{"compound": "trigonal cobalt dibromide", "space_group": "P3̄m1, #164", "method": "r²SCAN+rVV10", "magnetization M [μB/atom]": 0.00}
{"compound": "monoclinic copper nickel oxide Cu₂NiO₂", "space_group": "C2/c, #15", "method": "r²SCAN+U", "magnetization M [μB/atom]": 0.00}
{"compound": "orthorhombic rubidium nickel selenide Rb₂NiSe₃", "space_group": "Pnma, #62", "method": "r²SCAN", "magnetization M [μB/atom]": 0.00}
{"compound": "monoclinic gold aluminum silicide AuAlSi₂", "space_group": "P2₁/m, #11", "method": "r²SCAN", "magnetization M [μB/atom]": 0.00}